Calculated properties

PBE gives a neutral In vacancy (V_In) (site 2 of 2) in Sc3In2AlN6 (P3m1, No. 156) (supercell size: 36 atoms) an average nearest-neighbor outward relaxation at the defect site of 0.212 Å and a max. displacement of host atoms of 0.257 Å.
PBE gives a (110)-oriented slab of NiPt (around 8 Å thick, {100} surface in the parent cubic setting, substitutional Au on the outermost Pt sites) a magnetization M of 0.42 μB/atom.
PBEsol gives an In dopant on a Si site (In_Si) (next to 3 Hf, 2 Si and 4 Zr) in ZrHfSi2 (P21/m, No. 11) (1/16 substitution) a substitution energy of 2.06 eV.
PBE predicts that D019 yttrium trialuminide has a V/N of 19.7 Å³/atom.
PBE gives the (100) face of ZrPtSi2 (Pmn21, No. 31) (8.2 Å thick film) an average distance from each atom to its closest neighbor of 2.545 Å, a slab thickness between the outermost nuclei of 6.320 Å and a shortest interatomic contact of 2.475 Å.
LDA predicts that the (10-11) surface of Ir4Cd (R-3m) (9.5 Å film) has a DOS within ~0.2 eV of EF of 1.131 states/eV per atom.
When As2Se3 (amorphous) is measured, the optical gap is 1.75 eV (approximate). HSE06 gives As2Se3 (arsenic selenide) (C2/m, No. 12) a calculated energy gap of 0.92 eV.
r2SCAN+rVV10 gives a sheet of rhombohedral Bi2Se3 (R-3m) (3 layers) an ionization energy of 5.69 eV.
BLYP gives Ru3MnO8 (C2/m) a DOS within ~0.4 eV of EF of 0.607 states/eV per atom, an electron spin polarization in an energy window around EF of 4.21 % and a largest atomic spin magnetic moment of 2.507 μB.
LDA gives a vanadium dopant on a Ta site in TaP (tantalum phosphide) (I41md, No. 109) (1/18 substitution) (remark: doubtful: it includes the strain energy of another functional's geometry) a substitution energy of 0.51 eV.
r²SCAN gives the (010) face of TiVO4 (Cmmm, No. 65) (9.7 Å thick film) an E_vac − EF of 5.37 eV.
r2SCAN+rVV10 gives the (010) face of beta-NaFeO2-type lithium indium selenide (12.8 Å thick film) an ionization energy of 6.34 eV.
HSE06@PBE gives the (001) face of CsGaS2-mC16 (13.8 Å thick film) an ionization energy of 6.00 eV.
r²SCAN predicts that the (100) face of Y4SeSTe4 (Imm2, No. 44) (8.9 Å thick film) has an ionization energy of 4.30 eV.
PBEsol gives a sheet of WMoO6 (Pm) (2 layers) a calculated Eg (direct) of 1.670 eV.
RPBE gives the (010) face of YScN2 (C2/m, No. 12) (8.3 Å thick film) an E_vac − E_CBM of 1.98 eV.
PBEsol gives PaN (protactinium nitride) (Fm-3m, No. 225) a DOS within ~0.4 eV of EF of 0.845 states/eV per atom.
r2SCAN+D3(BJ)-ATM predicts that a neutral P vacancy (V_P) (next to 1 Mo, 4 Ta and 1 W) in Ta2WMoP4 (Amm2, No. 38) (24-atom supercell, referenced to the pure elements) (remark: doubtful: it includes the strain energy of another functional's geometry) has an E_f of 4.16 eV.
LDA+SOC gives an Au dopant on an Al site (Au_Al) in HfAl2 (Fd-3m, No. 227) (with 25% gold) a DOS within ~0.4 eV of EF of 0.643 states/eV per atom.
PBE gives an Ag dopant on a Si site (Ag_Si) (site 2 of 2) in GeSi3O8 (C2, No. 5) (1/6 substitution) an average of the 4 shortest interatomic distances from the doping site of 1.980 Å and a volumetric strain based on volume per atom of 0.631 %.
PBE gives the (0001) surface of Pt2Ga3 (P-3m1) (20.9 Å film) a DOS within ~0.2 eV of EF of 0.207 states/eV per atom.
vdW-DF-C09 gives the (11-20) face of AuCrO2 (R-3m, No. 166) (7.6 Å thick film) (remark: doubtful: it includes the strain energy of another functional's geometry) an E_surf of 1.76 J/m2.
PBE+D3(BJ) gives the (110) face of cubic gallium(III) nitride (6.4 Å thick film) (remark: doubtful: it includes the strain energy of another functional's geometry) an E_surf of 2.03 J/m2.
PBE predicts that L12 Fe3Pt (remark: doubtful) has an average band velocity magnitude at EF of 3.070 10⁵ m/s.